{"formula": "CdMgZnTe3", "sg": "Cm", "xc": "optB88-vdW+U", "remark": "doubtful: it includes the strain energy of another functional's geometry", "alloy formation enthalpy from the Imm2 parent compounds CdZn2Te3 and CdMg2Te3 [meV/atom]": 5.380}